Relaxed structures from a DFT study of interstitial Ru in Ge4Se3S (P-1)

They can include metastable forms and reference structures, such as a clean host or a free molecule. Learned potentials proposed many of the starting structures, and made any amorphous part.

A periodic cell (Ge32RuS8Se24), relaxed in r2SCAN+rVV10 with forces of up to 0.13 eV/Å left:
65
Lattice="-11.7588 0.0165 -0.0215 3.5389 -2.9523 -10.8487 -3.7098 -11.5476 0.0072" pbc="T T T"
Ru -4.531 -14.487 -10.83
Ge -11.872 -13.39 -9.807
Ge -1.08 -7.711 -9.606
Ge -3.451 -10.656 -9.494
Ge -9.377 -10.581 -9.509
Ge -6.948 -7.709 -9.546
Ge -4.464 -4.86 -9.472
Ge -6.004 -13.382 -9.385
Ge 1.421 -4.902 -9.373
Se -8.401 -13.839 -9.268
Se -0.155 -10.903 -9.273
Se -3.579 -8.101 -9.278
Se -6.978 -5.177 -9.263
Se -2.6 -13.927 -9.226
Se -6.003 -10.919 -9.23
Se -9.452 -8.06 -9.239
Se -1.109 -5.142 -9.207
Se -7.681 -2.248 -7.217
S -8.927 -10.941 -7.122
S -3.011 -10.946 -7.052
Se -0.657 -8.023 -7.071
S -4.046 -5.205 -7.093
Se -6.537 -8.031 -7.032
S -9.882 -5.187 -7.045
Se -1.796 -2.239 -6.957
Ge -8.919 -13.35 -6.788
Ge -3.994 -7.638 -6.761
Ge -7.508 -4.752 -6.771
Ge -6.544 -10.561 -6.719
Ge -0.616 -10.567 -6.738
Ge -9.888 -7.61 -6.724
Ge -1.683 -4.807 -6.702
Ge -2.994 -13.317 -6.636
Ge -2.975 -1.285 -4.25
Ge -5.406 -4.023 -4.19
Ge -12.681 -12.62 -4.097
Ge -4.372 -9.795 -4.123
Ge -10.23 -9.618 -4.091
Ge -2.081 -6.965 -4.137
Ge -7.946 -6.938 -4.077
Ge 0.394 -3.913 -4.118
Se -4.121 -12.34 -3.915
Se -10.049 -12.192 -3.885
S -1.997 -9.408 -3.864
Se -11.307 -6.453 -3.917
S -3.002 -3.727 -3.875
S -8.961 -3.489 -3.88
Se -5.417 -6.53 -3.794
S -7.931 -9.307 -3.586
Se -10.888 -9.222 -1.653
Se -2.418 -6.588 -1.667
Se -8.433 -6.284 -1.652
Se -5.995 -3.504 -1.669
Se -2.98 -1.162 -1.71
Se -9.283 -0.635 -1.651
Se -4.968 -9.468 -1.617
Se -11.848 -3.574 -1.638
Ge -5.668 -1.075 -1.606
Ge -13.379 -9.601 -1.505
Ge -8.581 -3.768 -1.514
Ge -10.952 -6.699 -1.409
Ge -2.655 -3.851 -1.434
Ge -0.081 -1.061 -1.354
Ge -4.887 -6.968 -1.306
Ge -7.607 -9.449 -1.049

A periodic cell (Ge72RuS18Se54, charge +2), relaxed in r2SCAN+rVV10:
145
Lattice="7.2487 8.5952 -10.8559 7.1351 8.7137 10.8612 10.3895 -8.62 10.8881" pbc="T T T"
S 5.614 6.587 -7.054
Se 7.783 9.213 -7.082
Ge 8.032 6.698 -6.801
Ge 10.342 9.77 -6.615
Ge 7.596 4.626 -4.012
Ge 10.047 7.561 -4.025
Se 10.119 5.016 -3.821
Se 4.25 5.064 -3.827
S 12.468 7.951 -3.758
Se 8.983 10.765 -3.839
S 6.909 7.663 -3.529
Se 10.607 2.131 -1.616
Se 4.689 2.171 -1.639
Se 13.046 5.051 -1.612
Se 11.914 10.863 -1.617
Ge 13.932 1.836 -1.457
Se 7.218 4.869 -1.467
Se 9.711 7.887 -1.478
Ge 8.086 1.771 -1.394
Ge 2.16 1.863 -1.45
Ge 12.927 7.597 -1.393
Ge 11.744 13.407 -1.443
Ge 4.676 4.668 -1.271
Ge 10.539 4.665 -1.326
Ge 9.45 10.421 -1.28
Ge 7.322 7.32 -0.741
Ge 11.879 1.091 1.302
Ge 17.772 1.065 1.264
Ge 5.991 1.06 1.387
Ge 8.487 3.839 1.447
Ge 14.327 3.958 1.382
Ge 16.75 6.797 1.381
Ge 10.951 6.863 1.365
Ge 15.658 12.547 1.379
Se 15.257 0.726 1.479
Ge 13.293 9.779 1.492
Se 11.808 3.623 1.641
Se 8.409 6.429 1.639
Se 15.635 15.073 1.579
Se 3.487 0.686 1.725
Se 9.399 0.679 1.665
Se 5.946 3.59 1.689
Se 17.736 3.571 1.653
Se 14.231 6.482 1.67
Se 16.667 9.32 1.677
Se 10.779 9.399 1.688
Se 13.134 12.322 1.758
S 4.158 -2.233 3.827
S 10.076 -2.22 3.829
Se 12.336 0.745 3.83
S 14.775 3.532 3.78
S 3.038 3.574 3.842
S 8.909 3.577 3.825
S 7.853 9.349 3.832
Se 6.44 0.711 3.887
Ge 14.76 1.19 3.878
Se 17.153 6.415 3.881
Se 5.383 6.504 3.878
Se 11.25 6.513 3.877
S 13.738 9.351 3.851
Se 16.086 12.232 3.882
Ge 12.451 -1.84 4.134
Ge 17.198 3.871 4.139
Ge 6.536 -1.847 4.164
Ge 8.959 1.149 4.173
Ge 5.438 3.944 4.185
Ge 11.299 3.958 4.15
Ge 13.779 6.931 4.175
Ge 7.882 6.952 4.192
Ge 10.251 9.728 4.18
Ge 16.136 9.688 4.168
Ge 12.67 12.768 4.272
Ru 16.178 -0.042 5.274
Ge 6.224 -3.981 6.736
Ge 8.705 -1.009 6.73
Ge 15.788 7.531 6.744
Ge 12.424 10.514 6.737
Ge 18.259 10.505 6.738
Ge 12.048 -3.961 6.769
Ge 5.136 1.761 6.75
Ge 10.95 1.831 6.776
Ge 7.572 4.765 6.751
Ge 13.407 4.788 6.767
Ge 19.297 4.767 6.764
Ge 9.91 7.574 6.758
Se 8.758 -3.564 7.011
Ge 14.915 -1.122 6.988
S 11.096 -0.61 7.049
Ge 17.027 1.411 6.978
Se 7.639 2.212 7.027
Se 13.445 2.261 7.01
S 15.826 5.091 7.044
Se 18.317 7.946 7.016
Se 12.437 7.981 7.034
S 20.648 10.897 7.042
S 9.961 5.147 7.08
S 21.686 5.115 7.075
S 14.789 10.869 7.104
Se 9.218 -6.437 9.211
Se 8.215 -0.678 9.23
Se 14.052 -0.639 9.218
Se 16.402 2.18 9.207
Se 7.024 5.112 9.227
Se 18.792 5.078 9.246
Se 15.38 7.931 9.244
Se 9.466 8.035 9.236
Se 21.229 7.997 9.225
Se 11.658 -3.529 9.253
Se 10.546 2.252 9.267
Se 12.911 5.114 9.256
Ge 11.482 -0.99 9.399
Ge 16.267 4.775 9.389
Ge 9.135 -3.903 9.516
Ge 8.051 1.85 9.543
Ge 13.87 1.904 9.473
Ge 10.383 4.795 9.453
Ge 12.861 7.638 9.549
Ge 18.719 7.627 9.521
Ge 6.952 7.651 9.487
Ge 14.293 3.993 12.237
Ge 13.028 -4.728 12.338
Ge 15.379 -1.786 12.28
Ge 11.936 1.071 12.317
Ge 20.212 3.986 12.256
Ge 10.894 6.862 12.312
Ge 16.739 6.853 12.32
Ge 22.605 6.902 12.271
Ge 17.818 1.074 12.36
Se 12.88 -2.172 12.503
Se 15.293 0.747 12.526
Se 11.781 3.617 12.517
Se 17.686 3.607 12.505
Se 14.224 6.526 12.534
Se 20.102 6.53 12.51
S 12.371 0.705 14.686
Se 14.713 3.653 14.735
Se 20.566 3.677 14.778
Ge 12.436 -1.717 15.005
Ge 14.757 1.099 15.02
Ge 11.361 4.056 15.009
Ge 17.241 4.06 15.005
Ge 14.401 -1.045 17.594
Ge 16.881 1.93 17.585
Se 16.94 -0.628 17.872
S 19.271 2.331 17.931

A periodic cell (Ge72RuS18Se54), relaxed in r2SCAN+rVV10:
145
Lattice="7.2487 8.5952 -10.8559 7.1351 8.7137 10.8612 10.3895 -8.62 10.8881" pbc="T T T"
S 5.604 6.462 -7.103
Se 7.826 9.209 -7.056
Ge 8.01 6.685 -6.816
Ge 10.354 9.782 -6.563
Ge 7.541 4.684 -4.07
Ge 10.034 7.6 -4.051
Se 10.088 5.05 -3.855
S 6.967 7.376 -3.765
S 12.463 7.972 -3.78
Se 4.713 2.166 -1.637
Se 10.598 2.165 -1.613
Se 13.031 5.066 -1.625
Se 11.917 10.86 -1.629
Ge 13.942 1.831 -1.456
Ge 2.186 1.865 -1.455
Se 7.203 4.956 -1.514
Se 9.647 7.943 -1.549
Ge 11.779 13.401 -1.456
Ge 8.062 1.812 -1.407
Ge 10.508 4.7 -1.362
Ge 7.133 7.553 -1.377
Ge 12.919 7.611 -1.428
Ge 9.406 10.488 -1.42
Ge 4.682 4.677 -1.297
Ge 11.921 1.077 1.306
Ge 17.82 1.05 1.279
Ge 15.698 12.534 1.343
Ge 6.02 1.06 1.372
Ge 14.376 3.926 1.418
Ge 10.884 6.835 1.369
Ge 16.776 6.781 1.401
Se 15.316 0.691 1.506
Ge 8.504 3.902 1.455
Ge 13.308 9.692 1.451
Se 17.748 3.544 1.61
Se 11.851 3.605 1.645
Se 8.371 6.454 1.643
Se 15.637 15.07 1.56
Se 3.525 0.689 1.739
Se 9.439 0.674 1.657
Se 5.966 3.59 1.674
Se 14.257 6.451 1.664
Se 16.675 9.312 1.662
Se 10.787 9.373 1.664
Se 13.174 12.234 1.654
S 4.179 -2.236 3.804
S 10.106 -2.231 3.818
Se 12.374 0.72 3.827
S 14.816 3.502 3.804
S 3.047 3.583 3.826
S 8.938 3.56 3.83
S 7.875 9.338 3.788
S 13.757 9.324 3.824
Se 10.203 12.28 3.846
Se 6.479 0.702 3.867
Ge 14.812 1.132 3.922
Se 17.162 6.44 3.899
Se 5.405 6.496 3.864
Se 11.278 6.496 3.873
Se 16.094 12.237 3.854
Ge 12.485 -1.862 4.119
Ge 11.324 3.943 4.149
Ge 7.932 6.917 4.134
Ge 10.256 9.719 4.15
Ge 12.728 12.709 4.149
Ge 6.556 -1.854 4.152
Ge 8.995 1.133 4.156
Ge 5.443 3.947 4.166
Ge 17.218 3.868 4.168
Ge 13.806 6.905 4.165
Ge 16.149 9.686 4.155
Ru 16.279 0.005 5.373
Ge 16.695 2.093 6.447
Ge 6.215 -3.975 6.735
Ge 8.716 -1.007 6.732
Ge 5.115 1.791 6.749
Ge 19.365 4.692 6.72
Ge 7.593 4.765 6.732
Ge 9.927 7.576 6.742
Ge 12.466 10.506 6.739
Ge 12.044 -3.962 6.754
Ge 10.969 1.845 6.774
Ge 13.41 4.831 6.785
Ge 15.738 7.617 6.821
Ge 18.245 10.527 6.752
Se 8.749 -3.568 7.007
Se 14.602 -3.564 7.038
Ge 14.944 -1.126 6.976
S 11.109 -0.604 7.047
Se 7.642 2.212 7.014
Se 19.365 2.164 6.964
Se 13.455 2.285 7.027
Se 12.449 7.968 7.042
Se 18.29 7.983 7.018
S 20.644 10.905 7.048
S 9.981 5.15 7.074
S 21.746 5.123 7.065
S 15.789 5.207 7.078
S 14.811 10.829 7.11
Se 16.44 2.178 9.077
Se 9.227 -6.441 9.191
Se 11.657 -3.528 9.241
Se 8.215 -0.673 9.226
Se 14.1 -0.659 9.227
Se 7.06 5.121 9.215
Se 18.816 5.067 9.204
Se 9.482 8.037 9.229
Se 21.238 7.998 9.22
Se 10.551 2.255 9.262
Se 12.914 5.118 9.277
Se 15.375 7.967 9.322
Ge 11.524 -0.988 9.393
Ge 16.29 4.714 9.414
Ge 9.138 -3.908 9.513
Ge 8.054 1.861 9.519
Ge 13.981 1.906 9.493
Ge 10.388 4.797 9.45
Ge 18.726 7.605 9.497
Ge 6.97 7.658 9.481
Ge 12.856 7.647 9.565
Ge 14.324 3.981 12.221
Ge 20.204 3.963 12.219
Ge 13.03 -4.728 12.322
Ge 15.404 -1.805 12.254
Ge 11.952 1.062 12.307
Ge 17.835 1.06 12.292
Ge 16.766 6.846 12.305
Ge 22.631 6.848 12.257
Ge 10.898 6.878 12.296
Se 12.887 -2.175 12.503
Se 15.308 0.738 12.501
Se 11.811 3.61 12.502
Se 17.685 3.605 12.478
Se 14.247 6.515 12.529
Se 20.116 6.508 12.492
S 12.393 0.704 14.674
Se 14.735 3.637 14.72
Ge 12.446 -1.724 15.004
Ge 14.781 1.081 14.997
Ge 17.266 4.044 14.974
Ge 11.369 4.053 14.99
Ge 14.424 -1.05 17.588
Ge 16.896 1.924 17.569
Se 16.954 -0.628 17.869
S 19.279 2.333 17.924

A periodic cell (Ge72RuS18Se54, charge +1, atomic moments summing to 0.7 μB), relaxed in r2SCAN+rVV10:
145
Lattice="7.2487 8.5952 -10.8559 7.1351 8.7137 10.8612 10.3895 -8.62 10.8881" pbc="T T T"
S 5.644 6.535 -7.068
Se 7.838 9.194 -7.077
Ge 8.069 6.671 -6.846
Ge 10.371 9.783 -6.601
Ge 7.558 4.648 -4.08
Ge 10.058 7.586 -4.076
Se 10.1 5.041 -3.861
S 6.944 7.361 -3.784
S 12.474 7.962 -3.786
Se 4.715 2.166 -1.654
Se 10.606 2.161 -1.623
Se 13.034 5.066 -1.63
Se 9.643 7.946 -1.572
Se 11.901 10.866 -1.649
Ge 13.943 1.841 -1.463
Ge 2.187 1.866 -1.466
Se 7.205 4.938 -1.528
Ge 11.77 13.406 -1.464
Ge 8.078 1.782 -1.416
Ge 10.512 4.698 -1.363
Ge 7.138 7.531 -1.382
Ge 12.926 7.61 -1.426
Ge 9.405 10.483 -1.393
Ge 4.682 4.671 -1.313
Ge 11.908 1.088 1.295
Ge 17.811 1.053 1.274
Ge 15.688 12.522 1.344
Ge 6.026 1.064 1.366
Ge 8.5 3.907 1.445
Ge 14.343 3.952 1.381
Ge 10.882 6.846 1.362
Ge 16.765 6.775 1.377
Se 15.306 0.708 1.491
Ge 13.297 9.731 1.454
Se 15.659 15.057 1.543
Se 11.828 3.618 1.635
Se 8.367 6.461 1.628
Se 14.242 6.476 1.648
Se 3.528 0.685 1.724
Se 9.431 0.676 1.652
Se 17.743 3.547 1.674
Se 5.961 3.595 1.665
Se 16.678 9.299 1.66
Se 10.781 9.389 1.654
Se 13.163 12.273 1.689
S 4.184 -2.237 3.801
S 10.107 -2.223 3.815
Se 12.371 0.733 3.82
S 14.781 3.519 3.781
S 3.052 3.584 3.821
S 8.926 3.57 3.823
S 7.872 9.341 3.793
S 13.751 9.332 3.82
Se 6.473 0.705 3.864
Ge 14.796 1.16 3.891
Se 17.158 6.426 3.887
Se 5.401 6.5 3.853
Se 11.268 6.51 3.867
Se 16.103 12.231 3.852
Se 10.198 12.293 3.85
Ge 6.562 -1.853 4.146
Ge 12.482 -1.851 4.115
Ge 11.311 3.956 4.144
Ge 7.929 6.916 4.123
Ge 10.254 9.727 4.145
Ge 16.144 9.684 4.148
Ge 8.989 1.145 4.153
Ge 17.166 3.888 4.162
Ge 5.45 3.954 4.157
Ge 13.795 6.913 4.154
Ge 12.71 12.738 4.2
Ru 16.262 0.011 5.329
Ge 16.839 1.985 6.552
Ge 6.217 -3.973 6.726
Ge 8.712 -1.008 6.724
Ge 5.137 1.778 6.723
Ge 7.588 4.766 6.724
Ge 19.357 4.767 6.726
Ge 9.925 7.579 6.738
Ge 12.473 10.497 6.725
Ge 18.252 10.53 6.738
Ge 12.031 -3.96 6.752
Ge 10.955 1.838 6.763
Ge 13.408 4.809 6.771
Ge 15.764 7.594 6.785
Se 8.749 -3.566 6.999
Se 14.594 -3.564 7.019
Ge 14.94 -1.136 6.955
S 11.104 -0.607 7.036
Se 7.644 2.21 7.011
Se 19.354 2.199 6.957
Se 13.445 2.267 6.998
Se 12.453 7.963 7.034
Se 18.304 7.982 7.01
S 20.647 10.908 7.039
S 21.731 5.14 7.057
S 9.976 5.15 7.065
S 15.809 5.157 7.052
S 14.823 10.81 7.103
Se 16.438 2.186 9.047
Se 9.23 -6.431 9.197
Se 11.65 -3.527 9.242
Se 8.219 -0.673 9.222
Se 14.097 -0.659 9.202
Se 7.051 5.118 9.208
Se 18.816 5.089 9.211
Se 9.481 8.038 9.224
Se 21.239 8.008 9.215
Se 10.547 2.253 9.254
Se 12.914 5.109 9.259
Se 15.39 7.931 9.29
Ge 11.518 -0.988 9.38
Ge 16.292 4.745 9.394
Ge 10.384 4.794 9.439
Ge 9.128 -3.897 9.5
Ge 8.051 1.858 9.521
Ge 13.953 1.898 9.454
Ge 18.727 7.631 9.499
Ge 6.968 7.657 9.475
Ge 12.868 7.635 9.553
Ge 15.405 -1.801 12.242
Ge 14.324 3.982 12.219
Ge 20.216 3.973 12.222
Ge 13.031 -4.721 12.328
Ge 11.953 1.058 12.302
Ge 17.844 1.059 12.307
Ge 16.771 6.849 12.305
Ge 10.922 6.869 12.292
Ge 22.636 6.873 12.276
Se 12.886 -2.17 12.494
Se 15.312 0.743 12.484
Se 11.809 3.607 12.494
Se 17.694 3.606 12.476
Se 14.253 6.519 12.522
Se 20.127 6.517 12.494
S 12.394 0.699 14.666
Se 14.736 3.641 14.714
Ge 12.456 -1.726 14.99
Ge 14.784 1.084 14.982
Ge 11.38 4.048 14.983
Ge 17.265 4.051 14.97
Ge 14.424 -1.026 17.581
Ge 16.895 1.927 17.57
Se 16.953 -0.624 17.867
S 19.279 2.336 17.916

A periodic cell (Ge72RuS18Se54, charge -2), relaxed in r2SCAN+rVV10:
145
Lattice="7.2487 8.5952 -10.8559 7.1351 8.7137 10.8612 10.3895 -8.62 10.8881" pbc="T T T"
S 5.552 6.294 -7.079
Se 7.904 9.182 -7.032
Ge 7.918 6.639 -6.752
Ge 7.561 4.597 -4.138
Ge 13.433 4.561 -4.108
Ge 10.019 7.568 -4.139
Ge 12.346 10.394 -4.11
Se 8.949 10.67 -3.991
Se 10.079 5.016 -3.851
S 12.399 7.953 -3.8
S 11.661 13.707 -3.842
Se 7.1 5.081 -1.653
Se 9.46 7.971 -1.659
Se 10.595 2.129 -1.649
Se 4.712 2.204 -1.636
Se 13.001 5.032 -1.622
Se 11.893 10.844 -1.645
Ge 11.801 13.426 -1.525
Ge 8.085 1.795 -1.419
Ge 13.942 1.752 -1.399
Ge 2.194 1.867 -1.428
Ge 4.587 4.738 -1.396
Ge 6.948 7.614 -1.438
Ge 12.84 7.583 -1.431
Ge 9.389 10.551 -1.429
Ge 10.485 4.66 -1.349
Ge 6.054 1.042 1.348
Ge 15.648 12.546 1.325
Ge 11.945 1.031 1.401
Ge 17.791 1.009 1.383
Ge 10.899 6.772 1.406
Ge 16.721 6.768 1.396
Ge 13.32 9.673 1.45
Ge 8.455 3.853 1.478
Ge 14.272 3.937 1.543
Se 14.192 6.528 1.544
Se 3.554 0.638 1.621
Se 9.435 0.647 1.634
Se 5.871 3.572 1.623
Se 11.714 3.575 1.562
Se 8.373 6.425 1.623
Se 10.78 9.32 1.616
Se 13.13 12.235 1.56
Se 15.59 15.073 1.622
Se 16.658 9.301 1.673
Se 15.326 0.701 1.791
Se 17.702 3.521 1.844
S 4.143 -2.258 3.794
S 10.015 -2.25 3.825
Se 6.453 0.676 3.847
S 3.14 3.446 3.837
S 8.806 3.534 3.783
S 7.878 9.301 3.804
S 13.701 9.375 3.782
Se 10.204 12.241 3.806
Se 16.056 12.223 3.846
Se 12.362 0.726 3.91
S 14.089 4.084 3.891
Se 11.314 6.44 3.896
Se 17.116 6.386 3.904
Se 5.432 6.454 3.851
Ge 12.744 12.595 4.048
Ge 6.528 -1.863 4.137
Ge 3.156 0.931 4.119
Ge 8.981 1.185 4.113
Ge 5.589 3.905 4.137
Ge 11.575 3.874 4.112
Ge 13.867 6.73 4.087
Ge 7.962 6.864 4.108
Ge 10.275 9.699 4.096
Ge 18.569 12.619 4.142
Ge 12.39 -1.797 4.162
Ge 19.608 6.886 4.161
Ge 16.037 9.671 4.155
Ge 15.013 0.844 4.407
Ge 17.353 3.766 4.359
Ru 15.417 2.955 5.437
Ge 19.471 4.345 5.754
Ge 8.648 -1.025 6.724
Ge 14.478 -0.98 6.697
Ge 10.966 1.781 6.667
Ge 15.819 7.492 6.67
Ge 12.374 10.534 6.728
Ge 18.254 10.457 6.72
Ge 12.06 -3.977 6.768
Ge 7.541 4.814 6.8
Ge 9.937 7.569 6.756
Ge 16.868 1.746 6.885
Ge 13.351 4.839 6.878
Se 8.708 -3.583 7.026
Se 14.581 -3.561 6.995
Se 7.603 2.234 7.012
Se 18.335 7.922 7.019
Se 6.621 8.008 7.028
Se 12.457 7.993 7.045
S 11.033 -0.644 7.066
S 16.86 -0.631 7.058
Se 13.492 2.293 7.099
S 15.747 5.041 7.094
S 9.979 5.165 7.102
S 14.755 10.898 7.065
S 20.641 10.854 7.087
Se 18.821 5.045 9.086
Se 8.119 -0.672 9.21
Se 10.538 2.244 9.204
Se 15.377 7.98 9.203
Se 9.221 -6.442 9.275
Se 11.608 -3.527 9.267
Se 13.978 -0.652 9.278
Se 16.46 2.187 9.327
Se 7.134 5.112 9.302
Se 21.262 7.929 9.259
Se 9.51 8.044 9.256
Se 12.903 5.155 9.36
Ge 9.091 -3.903 9.533
Ge 11.454 -0.971 9.452
Ge 8.039 1.865 9.507
Ge 10.365 4.793 9.454
Ge 16.399 4.76 9.498
Ge 18.744 7.49 9.536
Ge 7.003 7.65 9.536
Ge 13.953 1.852 9.62
Ge 12.868 7.689 9.551
Ge 15.373 -1.839 12.243
Ge 14.294 3.949 12.248
Ge 20.141 4.013 12.186
Ge 12.931 -4.72 12.325
Ge 11.917 1.042 12.32
Ge 17.825 1.043 12.344
Ge 10.858 6.804 12.28
Ge 16.728 6.825 12.315
Ge 22.605 6.885 12.317
Se 12.85 -2.198 12.535
Se 11.775 3.581 12.509
Se 17.639 3.597 12.527
Se 14.201 6.485 12.521
Se 20.07 6.54 12.537
Se 15.289 0.699 12.555
S 12.363 0.709 14.694
Se 14.703 3.616 14.755
Ge 14.757 1.062 15.047
Ge 17.238 4.044 15.021
Ge 14.506 -1.183 17.621
Ge 16.889 1.917 17.648
S 19.269 2.319 17.955

A periodic cell (Ge72RuS18Se54, charge -1, atomic moments summing to 0.7 μB), relaxed in r2SCAN+rVV10:
145
Lattice="7.2487 8.5952 -10.8559 7.1351 8.7137 10.8612 10.3895 -8.62 10.8881" pbc="T T T"
S 5.547 6.343 -7.064
Se 7.924 9.194 -7.023
Ge 7.934 6.655 -6.747
Ge 7.578 4.594 -4.124
Ge 13.444 4.561 -4.101
Ge 10.046 7.559 -4.128
Se 8.962 10.661 -3.978
S 11.657 13.703 -3.851
Se 10.095 5.006 -3.844
S 12.425 7.942 -3.793
Se 10.612 2.117 -1.642
Se 4.718 2.218 -1.637
Se 13.016 5.022 -1.61
Se 7.122 5.066 -1.637
Se 9.5 7.954 -1.644
Se 11.91 10.841 -1.645
Ge 11.802 13.421 -1.533
Ge 8.106 1.758 -1.425
Ge 13.935 1.752 -1.417
Ge 2.201 1.869 -1.43
Ge 4.606 4.745 -1.374
Ge 6.997 7.596 -1.397
Ge 12.861 7.572 -1.422
Ge 9.413 10.533 -1.414
Ge 10.498 4.65 -1.343
Ge 6.062 1.054 1.344
Ge 15.651 12.557 1.333
Ge 11.952 1.042 1.365
Ge 17.835 1.02 1.401
Ge 10.899 6.776 1.404
Ge 16.722 6.779 1.407
Ge 8.459 3.855 1.479
Ge 13.31 9.701 1.457
Se 3.565 0.644 1.628
Se 5.878 3.582 1.631
Se 11.731 3.578 1.577
Ge 14.284 3.964 1.565
Se 8.376 6.425 1.625
Se 14.191 6.55 1.555
Se 10.779 9.324 1.622
Se 13.126 12.271 1.578
Se 15.599 15.083 1.629
Se 9.459 0.642 1.653
Se 16.664 9.306 1.689
Se 15.339 0.693 1.795
Se 17.712 3.522 1.862
S 10.043 -2.257 3.828
S 4.158 -2.25 3.8
Se 6.462 0.679 3.847
S 8.81 3.548 3.79
S 7.884 9.306 3.809
S 13.694 9.403 3.789
Se 10.2 12.241 3.809
Se 12.399 0.692 3.903
S 3.152 3.457 3.86
S 14.104 4.113 3.921
Se 11.315 6.445 3.899
Se 17.126 6.376 3.916
Se 5.441 6.45 3.858
Se 16.062 12.231 3.851
Ge 6.544 -1.862 4.144
Ge 12.416 -1.869 4.146
Ge 3.178 0.946 4.131
Ge 8.97 1.203 4.137
Ge 11.575 3.89 4.128
Ge 13.859 6.776 4.095
Ge 7.968 6.869 4.112
Ge 10.278 9.697 4.107
Ge 12.732 12.617 4.069
Ge 18.58 12.627 4.146
Ge 5.604 3.905 4.151
Ge 19.619 6.891 4.171
Ge 16.034 9.686 4.165
Ge 14.913 0.969 4.267
Ge 17.382 3.763 4.377
Ru 15.444 2.954 5.474
Ge 19.493 4.357 5.8
Ge 15.85 7.468 6.604
Ge 8.656 -1.038 6.73
Ge 14.529 -0.994 6.725
Ge 5.121 1.782 6.746
Ge 10.966 1.77 6.695
Ge 12.388 10.537 6.732
Ge 18.261 10.452 6.722
Ge 12.054 -3.975 6.782
Ge 7.558 4.806 6.794
Ge 9.942 7.565 6.757
Ge 16.89 1.719 6.913
Ge 13.31 4.836 6.894
Se 8.721 -3.592 7.034
Se 14.589 -3.537 7.008
Se 7.626 2.225 7.018
Se 18.354 7.914 7.008
Se 6.635 8.003 7.028
Se 12.463 7.998 7.04
S 11.044 -0.655 7.071
S 16.904 -0.648 7.087
Se 13.488 2.293 7.115
S 15.717 4.98 7.054
S 9.988 5.156 7.106
S 14.768 10.892 7.066
S 20.652 10.851 7.078
Se 18.827 5.036 9.066
Se 8.142 -0.686 9.218
Se 13.995 -0.662 9.232
Se 10.549 2.243 9.214
Se 15.394 7.945 9.161
Se 9.221 -6.458 9.287
Se 11.621 -3.531 9.278
Se 16.474 2.179 9.337
Se 7.135 5.1 9.294
Se 21.263 7.928 9.257
Se 9.52 8.045 9.255
Ge 11.462 -0.978 9.447
Se 12.9 5.157 9.367
Ge 9.1 -3.919 9.54
Ge 8.051 1.851 9.515
Ge 16.411 4.744 9.471
Ge 10.36 4.795 9.463
Ge 18.743 7.482 9.527
Ge 7.014 7.64 9.531
Ge 12.888 7.693 9.544
Ge 13.965 1.848 9.621
Ge 20.149 3.985 12.182
Ge 15.383 -1.838 12.259
Ge 11.926 1.041 12.332
Ge 17.828 1.035 12.347
Ge 14.304 3.958 12.251
Ge 10.871 6.81 12.287
Ge 16.745 6.821 12.317
Ge 22.616 6.849 12.328
Ge 12.95 -4.718 12.351
Se 12.859 -2.197 12.543
Se 11.787 3.581 12.516
Se 17.647 3.589 12.527
Se 14.218 6.496 12.524
Se 20.083 6.517 12.52
Se 15.291 0.702 12.55
S 12.37 0.712 14.704
Se 14.71 3.613 14.752
Ge 14.768 1.06 15.048
Ge 17.243 4.031 15.019
Ge 14.519 -1.18 17.618
Ge 16.894 1.913 17.654
S 19.276 2.32 17.956

A periodic cell (Ge32RuS8Se24, charge +2), relaxed in r2SCAN+rVV10:
65
Lattice="-11.7588 0.0165 -0.0215 3.5389 -2.9523 -10.8487 -3.7098 -11.5476 0.0072" pbc="T T T"
Ru 0.17 -8.708 -10.665
Ge -11.816 -13.368 -9.676
Ge -7.099 -7.559 -9.699
Ge -5.884 -13.431 -9.519
Ge -4.614 -4.75 -9.466
Ge -3.386 -10.588 -9.414
Ge 1.313 -4.814 -9.406
Ge -9.205 -10.618 -9.33
Ge -1.287 -7.512 -9.309
Se -7.157 -5.055 -9.259
Se -8.393 -13.773 -9.225
Se -2.536 -13.818 -9.235
Se -5.896 -10.898 -9.232
Se 0.011 -10.78 -9.161
Se -9.601 -8.088 -9.174
Se -3.659 -8.019 -9.231
Se -1.263 -5.081 -9.184
Se -6.613 -7.971 -7.145
S -10.039 -5.071 -7.053
S -4.193 -5.099 -7.068
Se -7.655 -2.116 -7.14
S -8.787 -10.926 -6.987
S -2.985 -10.93 -7.038
Se -1.78 -2.205 -7.001
Se -0.711 -7.971 -6.88
Ge -4.156 -7.499 -6.758
Ge -8.829 -13.351 -6.718
Ge -2.94 -13.364 -6.714
Ge -6.414 -10.496 -6.738
Ge -7.633 -4.658 -6.75
Ge -1.807 -4.72 -6.691
Ge -12.39 -10.524 -6.641
Ge -9.951 -7.471 -6.616
Ge -1.843 -7.111 -4.504
Ge -4.333 -9.756 -4.178
Ge 0.422 -3.994 -4.165
Ge -10.244 -9.682 -4.113
Ge -7.888 -6.898 -4.051
Ge -5.507 -3.896 -4.054
Ge -9.055 -1.125 -4.134
Ge -3.154 -1.127 -4.04
Se -10.241 -12.225 -3.86
S -1.921 -9.499 -3.878
Se -11.122 -6.503 -3.902
Se -4.354 -12.266 -3.771
S -7.847 -9.316 -3.778
Se -5.302 -6.441 -3.792
S -8.992 -3.555 -3.823
S -3.115 -3.585 -3.668
Se -2.054 -6.755 -1.812
Se -10.761 -9.337 -1.621
Se -4.89 -9.31 -1.61
Se -8.25 -6.426 -1.594
Se -11.929 -3.579 -1.607
Se -6.074 -3.484 -1.613
Se -9.471 -0.726 -1.639
Se -3.613 -0.637 -1.596
Ge -13.289 -9.689 -1.476
Ge -4.639 -6.89 -1.492
Ge -2.523 -4.259 -1.516
Ge -7.461 -9.634 -1.4
Ge -8.544 -3.878 -1.447
Ge -6.15 -0.968 -1.362
Ge -10.788 -6.821 -1.327
Ge -0.211 -1.04 -1.271
